DFT results

| Crystal | Symmetry | Method | Result |
|---|---|---|---|
| CaAg2BiSb | P4/nmm | r2SCAN+rVV10 | density of states at the Fermi level 0.21 per eV per atom |
| As3AuIr4La2 | #115 | DFT (r2SCAN) | absorptive part ε2 of the interband dielectric function averaged from 800 to 2500 nm 27 |